Simulation summary

| Crystal | Space group | System | Functional | Remark | Result |
|---|---|---|---|---|---|
| Zr3Se | P42/n | (001) surface, ending in Se (out of ZrSe) over Zr (out of ZrSe) and Zr | DFT-r2SCAN | - | mean in-plane tensile surface stress 1.8 N/m |
| Mn2B3 (131) | #63 | B termination above B and MnB | DFT-r2SCAN | - | mean in-plane tensile surface stress 3.8 N/m |
| AlHo2 (100) | #62 | half a layer of Ho termination above Ho and, on the other side, half a layer of Ho termination above Ho and Al | DFT-r2SCAN | - | mean surface energy γ 1.30 J/m2; average of the principal surface stresses (mean of both faces, tension positive) 1.0 N/m |
| Ge0.75Cd0.25Se | #62 | configurationally random alloy | r2SCAN+rVV10 | The cell didn't keep the structure that is given, since its atoms moved up to 2.6 Å from their sites and it was strained by 11%, so its values are those of a distorted form | atomic volume 25 Å^3/atom |